First-principles data

- L12 Co₃Ta, +2% uniaxial strain along [001], other dimensions held: DFT-PBEsol nearest-neighbor distance averaged over all atoms 2.538 Å, shortest center-to-vertex distance in the Ta coordination polyhedron 2.538 Å, d_max from Ta to its first coordination shell 2.564 Å